| Crystal | Space group | System | Method | Remark | Result |
|---|---|---|---|---|---|
| subsurface S_i in TiSi2(111) (C54 phase, Si termination) | - | axes a < b < c, 1.5 S atoms/nm², most stable site 2.15 to 4.3 Å deep | BEEF-vdW on rescaled rev-vdW-DF2 geometries | the same calculation in rev-vdW-DF2 missed its lab check on pure metals; the clean surface is partly reconstructed; metastable, as a structure with a displaced host atom lies over 1 eV lower | E_abs(S) relative to gas-phase H2S minus H2 (negative = energetically favorable) 4.24 eV; ΔE relative to on-surface S 5.47 eV |
| Si substituting for Sc at the Σ3 (112)[1-10] symmetric tilt grain boundary in L12 Al3Sc | - | 0.61 solute atoms/nm² | DFT-PBEsol | not checked against measurements | energy of segregation from the same kind of site in bulk Al3Sc to the most stable site (negative if bound) -2.01 eV |
| amorphous InGaZnO4 | - | O atom (of a hydroxyl; neighbours Zn at 1.93 Å (which has 4 O), In at 2.08 Å (6 O); H at 0.986 Å; 0.99 Å from the defect) at interstitial H (charge +1; as a hydroxyl; nearest metals Zn at 2.5 Å, In at 2.6 Å, Ga at 3.0 Å, In at 3.0 Å and In at 3.2 Å), 1 eV broadening, energy scale calibrated to ZnO's measured peak | r2SCAN with half a core hole | such values missed their lab check; a learned potential made the glass; includes a lasting rearrangement of the glass | leading-edge position of the O K-edge XAS at σ_abs = 0.25 Mb 533.25 eV; center of gravity of the O K-edge absorption from 528 to 548 eV 540.19 eV; O K-edge NEXAFS peak energy (sole peak) 540.0 eV |
| (101) surface of α-cristobalite SiO2 with a single-silanol density of 4.9 nm⁻² | - | etch step (*O)Si(OH)3 + H2O(g) + NH3(g) → *OH + NH3(g) + Si(OH)4(g) (H2O breaking the last Si-O back bond, with NH3 as the proton's relay; once the site has reacted with 2 H2O), simulation box with 1.63 nm² in-plane area | transition-state theory on HSE06-D3(BJ)//r2SCAN+rVV10 with a CCSD(T) cluster correction | r2SCAN+rVV10 missed its lab check on barriers; the products lie above the transition state | common logarithm of the rate coefficient in s⁻¹ for crossing the barrier from the adsorbed state at 25 °C -8.8; common logarithm of the rate coefficient in s⁻¹ for crossing the barrier from the adsorbed state at 250 °C 0.0; common logarithm of the rate coefficient in s⁻¹ for crossing the barrier from the adsorbed state at 600 °C 4.7 |
| one Ga atom on free-standing monolayer 1T-PtS2 with one S vacancy in the upper face | - | where it lands from below | r2SCAN+rVV10 | - | QB(Ga) 0.65 e; Hirshfeld magnetic moment of Ga 0.00 Bohr magnetons; net spin magnetization 1 Bohr magnetons; shortest Ga–S distance d_min 2.64 Å; shortest Ga–Pt distance d_min 2.95 Å |
| surface reaction MoOBr2_ads → MoBr2_ads + O_ads on single-crystal Mo(321) | - | - | harmonic transition-state theory on RPBE//rev-vdW-DF2 | a pose with a barely broken bond is lower; further bonds break past the saddle | decadic logarithm of the forward rate coefficient in s⁻¹ at 200 °C 11.7; decadic logarithm of the forward rate coefficient in s⁻¹ at 300 °C 11.9; decadic logarithm of the forward rate coefficient in s⁻¹ at 400 °C 12.1 |
| gaseous Ga(SMe) | - | name: (methanethiolato)gallium | ωB97M-V//ωB97X-D3(BJ) | not checked against measurements | IE_ad 8.23 eV |
| gas-phase dissociation Ta(NtBu)(NEt2)2 → Ta(NEt2)2 + NtBu | - | - | ωB97M-V//ωB97X-D3(BJ) | not checked against measurements | bond dissociation energy at 0 K 5.86 eV |
| a free-standing (101) film of 8 cation layers cut from polar orthorhombic (Pca21) Hf0.5Zr0.5O2 | - | polar axis c, Hf and Zr in alternate planes, at +3% biaxial strain, with 1 × (OH⁻ added on the positive face and H⁺ added on the negative face) per 39 Å² cell | r2SCAN+rVV10 | not checked against measurements | cation Bader charge averaged over cation layer 1 (layer 1 at the positive polar face) 2.63 e; cation Bader charge averaged over cation layer 2 (layer 1 at the positive polar face) 2.64 e; cation Bader charge averaged over cation layer 3 (layer 1 at the positive polar face) 2.67 e; cation Bader charge averaged over cation layer 4 (layer 1 at the positive polar face) 2.67 e; cation Bader charge averaged over cation layer 5 (layer 1 at the positive polar face) 2.68 e; cation Bader charge averaged over cation layer 6 (layer 1 at the positive polar face) 2.67 e |
| wurtzite AlN with Nd on 8.33% of the cation sites | - | stress-free, one quasi-random Al44Nd4N48 cell | DFT (LDA) | the same calculation in r2SCAN+rVV10 missed its lab check | ε∞,⊥ 4.95; out-of-plane optical dielectric constant (parallel to c) 5.10 |
| reaction 11 Al(C2H5)3(g) + [RuCl4]2(g) → Ru2Al3(s) + 8 Al(C2H5)2Cl(g) + 17/2 C2H4(g) + 17/2 C2H6(g) | - | - | r2SCAN+rVV10//rev-vdW-DF2 | this method missed its lab check, putting depositions too far uphill | electronic reaction energy ΔEr -14.77 eV; Gibbs free energy change at 200 °C for gaseous reactants and products each at 1 bar -23.04 eV; Gibbs free energy change at 300 °C for gaseous reactants and products each at 1 bar -24.68 eV; Gibbs free energy change at 400 °C for gaseous reactants and products each at 1 bar -26.26 eV |
| splitting of cyclo[C(CH2CH3)(SiI2)CHCHCHCH] into cyclo[C(CH2CH3)(SiI)CHCHCHCH] and atomic iodine on silicon-terminated IrSi(011) (all species adsorbed, axes b < a < c) | - | - | optB88-vdW//rev-vdW-DF2 | the same calculation in rev-vdW-DF2 missed its lab check | intrinsic activation energy of the surface step, from the adsorbed reactant 0.15 eV |
| elemental tantalum | Im-3m | shear plane (110), shear direction [001], remaining stresses zero | DFT (r2SCAN) | past the first instability in r2SCAN | shortest Ta–Ta bond length at peak stress among bonds present in the unstrained crystal 2.66 Å; longest Ta–Ta bond length at peak stress (bonds as defined in the unstrained crystal) 3.60 Å |
| 5-atom Au cluster on clean beta-phase Si3N4(0001) | - | energetically preferred 3D or upright adsorption geometry | r2SCAN+rVV10 | the surface is metastable, as it has a lower form | minimum intra-cluster Au-Au bond length 2.52 Å; shortest bond length to surface N 2.06 Å; cluster charge by Bader (QTAIM) partitioning -0.69 e; cluster net spin magnetic moment from Hirshfeld analysis 0.5 Bohr magnetons; adhesion energy relative to the free cluster frozen in its supported geometry (positive = bound) 8.91 eV |
| gaseous MoCp(allyl)⁺ | - | cation of: (allyl)(cyclopentadienyl)molybdenum | ωB97M-V//ωB97X-D3(BJ) | a ground state's spin is unsure | multiplicity of the electronic ground state 4 |
| amorphous In-Ga-Zn oxide (In:Ga:Zn = 2:1:1) | - | O atom (bonded to 1 In, 1 Ga and 1 Zn; 2.04 Å from the defect) at interstitial H (charge -1; as a hydroxyl; nearest metals In at 2.5 Å, In at 2.7 Å, Zn at 2.7 Å, In at 2.8 Å and Ga at 3.0 Å) | DFT (r2SCAN) | such values missed their lab check; a learned potential made the glass; metals trap two of the electrons, and in HSE06 such forms are almost never as stable as charge +1; includes a lasting rearrangement of the glass | C_Q(¹⁷O) 4.09 MHz; asymmetry parameter of the nuclear quadrupole interaction 0.50 |
| bare Ir(111) substrate | - | ordered monolayer of the thiol C8H18S (R-SH → RS* + ½ H2, R = octyl), 1-molecule cell, 5.24 molecules/nm² | BEEF-vdW on rev-vdW-DF2 geometries | not checked against measurements | Φ_bare 5.72 eV |
| the gas-phase addition Ta((CH3)3CN)(N(CH3)2)3 + H2 → TaH((CH3)3CNH)(N(CH3)2)3 | - | - | ωB97X-D3(BJ) | - | Hirshfeld partial charge on the Ta atom of the first reactant 0.67 e; interatomic distance of the second reactant's H–H bond involved in the reaction 0.76 Å; Mayer bond index of the reacting H–H bond of the second reactant 1.00 |
| loss of one H atom from adsorbed C2H6 to the surface, forming C2H5* and H*, on Si-terminated WSi2(112) in the tetragonal phase | - | - | optB88-vdW//rev-vdW-DF2 | not checked against measurements | energy change of the surface reaction, each species adsorbed on its own -0.88 eV |
| fourth intermediate in the aqueous oxidation of the Si-P bond of SiH2(OH)-PH2 (a cluster model of phosphorus-doped silicon) by peracetic acid | - | 3 further explicit waters, etchant at 1 mol/L, multistep oxidation; at this point: adduct after the oxidant has split | ωB97M-V/SMD//B3LYP-D4 | - | Si-P WBO (bond to leaving group) 0.61; central Si atomic charge (IAO) 1.11 e; IAO atomic charge on the departing P atom 0.86 e |
| Si4O5N2/Si(001) | - | Si atom (bonded to 1 H at 1.48 Å, 1 O at 1.76 Å and 2 Si at 2.30 to 2.39 Å; bonded to the added H; 1.8 Å into the Si from the interface) at interstitial H (charge +1; 0.9 Å into the Si from the interface) in a stack | r2SCAN ΔSCF on HSE06 geometries | atoms' shifts narrowly missed their lab check; one small model of the interface; the frozen core made Si's shifts 12% too large in test molecules | change in the same atom's Si 2p binding energy on introducing the defect 0.79 eV |
| polar orthorhombic HfO2 (space group 29) with cation-site Ca at 3.12% and compensating O vacancies on 1.56% of the O sublattice | - | εxx = εyy = -2% referred to the polar phase's (001) plane, this phase's own lowest-energy orientation, one SQS realization, Hf31CaO63 | DFT (LDA) | not checked against measurements | energy above the polar Pca2_1 film -25.4 meV per formula unit |
| HfO2 in the centrosymmetric orthorhombic Pbcn structure with gadolinium and cerium substituting for 6.25% and 3.12% of the cations, respectively, and charge-balancing vacancies at 1.56% of the oxygen positions | - | stress-free, Hf29Gd2CeO63 SQS supercell, one configuration | DFT (r2SCAN) | not checked against measurements | energy referenced to the polar Pca21 structure 50.9 meV per formula unit |
| amorphous mixed oxide of indium, gallium and zinc in the atomic proportions 3:1:2 | - | O atom (bonded to 3 In and 1 Zn; 3.03 Å from the defect) at an O vacancy holding one H (charge +1; as H on metal; the missing O was bonded to 2 In and 1 Ga; nearest metals In at 2.0 Å, In at 2.4 Å, Ga at 2.4 Å, Ga at 3.2 Å and Zn at 3.5 Å) | DFT (r2SCAN) | not checked against measurements; a learned potential made the glass; without the cell's charged background, about 0.2 eV higher per unit of positive charge; with the core hole its sign may differ | O 1s binding energy shift in the initial-state approximation, relative to the O mean in the pristine film 0.37 eV; defect-induced initial-state shift in the O 1s binding energy of the same atom 0.09 eV |
| N(O) substitutional point defect at the 180° domain wall with (100) wall plane in FE orthorhombic Pca2_1 Hf0.5Zr0.5O2 | - | with the tetragonal pattern reversed and the polar layers in register, cations ordered in planes that alternate along c, charge -1, defect at (0.25, 0.75, 0.25) of the non-polar parent's cell, 3-fold O site, one defect per 51 Å² of wall | r2SCAN on r2SCAN+rVV10 geometries | not checked against measurements; the wall doesn't stay at some places; uncorrected for its images' field, which can attract the wall | defect binding energy at the domain wall, where positive values favour binding 0.028 eV |
| free-standing 2H-WS2 monolayer containing C_S next to V_S in the opposite S sublayer | - | - | r2SCAN+rVV10 | a lower bound, as the guest's own compounds aren't counted; not checked against measurements | formation energy of the neutral defect under W-rich conditions, with C from graphite 3.13 eV; formation energy of the neutral defect under S-rich conditions, with C from graphite 5.68 eV |
| product complex of the gas-phase protolysis Rh(cod)Cp + N2H4 → Rh(NH2NH)(cod) + CpH | - | singlet; cod: 1,5-cyclooctadiene | ωB97X-D3(BJ) | - | H–C distance (bond formed in the reaction) 1.10 Å; Mayer bond order (MBO) of the H–C bond created during the reaction 0.91 |
| the gas-phase reaction SO2Cl2 → SOCl2 + O | - | - | PBE0-D3(BJ) | - | length of the S-O bond to the dissociating ligand before dissociation 1.416 Å; overall Wiberg-Mayer bond order between the leaving ligand and the rest of the complex 1.25; compliance-based force constant of the bond that breaks 1140 N/m; Q_Bader(L), L = leaving ligand, reactant geometry -1.28 e; electronic dissociation energy to unrelaxed fragments 406 kJ mol⁻¹ |
| amorphous mixed oxide of indium, gallium and zinc in the atomic proportions 4:1:1 | - | O atom (bonded to 3 In and 1 Ga at 1.88 to 2.41 Å), melt-quench model no. 1, without defects | r2SCAN with semicore states | such values missed their lab check; a learned potential made the glass | C_Q(¹⁷O) -3.36 MHz |
| the gas-phase dissociative electron attachment e⁻ + CF2=C=CF2 → C3F3⁻ + F | - | parent molecule: tetrafluoroallene | B2GP-PLYP-D3(BJ)//ωB97X-D3(BJ) | not checked against measurements | thermodynamic energy threshold E_thr at 0 K 2.95 eV |
| an isolated pair of neutral Nb and Cd atoms | - | lowest electronic state found | scalar-relativistic r2SCAN | - | E_HOMO at R = 1.3 Å -4.35 eV; E_HOMO at R = 1.4 Å -4.26 eV; E_HOMO at R = 1.5 Å -4.19 eV; E_HOMO at R = 1.6 Å -4.14 eV; E_HOMO at R = 1.8 Å -4.08 eV; E_HOMO at R = 2 Å -3.73 eV |
| breaking of the Ta-O bond in a cluster model of Ta2O5, TaO(OH)2-OTaO(OH)2, on reaction with HF in the aqueous phase | - | 3 extra explicit H2O, [etchant] = 1 M, incoming ligand coordinates to the metal first | ωB97M-V/SMD//B3LYP-D4 | this method missed its lab check; the metal has fewer neighbors than in many solids, so may react far more easily than its film; the metal may hold too few waters; ωB97M-V's barriers on metals are below measured ones; forms with a further bridge, which can be much lower, were left out | contribution of the gas-phase electronic energy to Δ‡G at T = 25 °C 75.1 kJ mol⁻¹; ΔΔG‡_solv (continuum model, 25 °C) 15.2 kJ mol⁻¹; ΔZPE‡ at 25 °C 3.7 kJ mol⁻¹; ΔH‡_thermal (25 °C, excl. ZPE) -2.9 kJ mol⁻¹; contribution of the entropy of activation to ΔG‡ at 25 °C (−TΔS‡) 3.1 kJ mol⁻¹ |